First-principles data

1. NaAgCd2In2S6 in Pc, 2 + 2 superlattice: DFT-HSE06 Ag–neighbour distance averaged over the 4 closest atoms 2.598 Å, Na–neighbour distance averaged over the 4 closest atoms 2.699 Å